Computed values

compound  space group  theory  Ru 4d partial density of states at the Fermi level per eV per Ru atom  Rh 4d partial density of states at the Fermi level per eV per Rh atom
orthorhombic Ru3Rh5  No. 25  r²SCAN  0.87  1.19